Simulation summary

formula; space group; case; theory; remark; result
Ca-Pd-Al compound Ca2PdAl3; R-3m, #166; Ge-for-Al substitution (Ge_Al), 1 out of 12; DFT (PBEsol); -; density of states within about 0.4 eV of the Fermi energy 0.481 states/eV per atom
Sc4Ir2In; R-3m; Pd substituting for Ir, 1 in 8; DFT (r2SCAN); -; density of states within about 0.4 eV of the Fermi energy 0.539 states/eV per atom
strontium cobalt boride (SrCo3B2); P6/mmm, #191; neutral B vacancy defect (Vac_B), 36-site supercell; r²SCAN+rVV10; -; density of states within about 0.4 eV of the Fermi energy 0.481 states/eV per atom
Zr-Nb-Cu compound Zr3NbCu2; P4/mmm, #123; -; optB88-vdW; doubtful: the result may owe much to the strain of another method's geometry; density of states within about 0.4 eV of the Fermi energy 1.178 states/eV per atom
RhIr2Te6; C2/m; -; HISS; -; density of states within about 0.4 eV of the Fermi energy 0.186 states/eV per atom
Mg2Ga9Al; P4/mmm; neutral Mg vacancy, 24-atom cell; DFT (PBEsol); -; density of states within about 0.4 eV of the Fermi energy 0.386 states/eV per atom
MnPt4Fe5; P4/m; -; DFT-LDA; -; "density of states within about 0.4 eV of the Fermi energy 1.034 states/eV per atom; spin polarisation near the Fermi level -26.29 %; highest spin magnetic moment among all atomic sites 3.217 Bohr magnetons"
lithium palladium antimonide (Li2PdSb); F-43m, #216; neutral Pd vacancy defect (Vac_Pd), 32-site supercell; vdW-DF3-opt1; -; density of states within about 0.4 eV of the Fermi energy 0.332 states/eV per atom
C15 V2Ta; Fd-3m, #227; -; hybrid DFT (HSE06); -; density of states within about 0.4 eV of the Fermi energy 1.141 states/eV per atom
Ca-Ag-In compound Ca2AgIn5; I4/mmm, #139; neutral In self-interstitial (In_i), 32-site supercell; DFT (PBEsol); -; density of states within about 0.4 eV of the Fermi energy 0.423 states/eV per atom
SrNi3Si2; P63/mmc; neutral B interstitial, 36-atom cell; r²SCAN+rVV10; -; density of states within about 0.4 eV of the Fermi energy 0.462 states/eV per atom
Co4AgSe8; I-4m2; neutral Se interstitial, 26-atom cell; DFT (r2SCAN); -; density of states within about 0.4 eV of the Fermi energy 0.417 states/eV per atom
Pd2SeS3; P21; Te substituting for Se, 1 in 4; MS0; -; density of states within about 0.4 eV of the Fermi energy 0.095 states/eV per atom
ZrPdTe4; P-3m1; -; revTPSS; -; density of states within about 0.4 eV of the Fermi energy 0.450 states/eV per atom
RhNiP; P4/nmm; Cu substituting for Ni, 1 in 8; r²SCAN+rVV10; doubtful; density of states within about 0.4 eV of the Fermi energy 0.221 states/eV per atom
Nb3CN2; R32, #155; -; hybrid DFT (HSE06); -; density of states within about 0.4 eV of the Fermi energy 0.289 states/eV per atom